r2SCAN+U run on orthorhombic Ca₇LaCr₇SiO₃₂ in I222, (120)-oriented surface, on: anion finished: E_ads(H) on an anion = -2.88 eV